Computed values

TlGaSSe in P3m1, No. 156 by DFT-LDA → E_f -0.4 eV/atom